{"compound": "low-density a-InGaZnO4 (ρ = 5.53 g/cm³)", "system": "O atom (bonded to 1 In and 2 Ga at 1.83 to 2.25 Å), defect-free, quenched sample 5", "method": "r2SCAN with semicore states", "remark": "such values missed their lab check; a learned potential made the glass", "¹⁷O C_Q [MHz]": 5.12}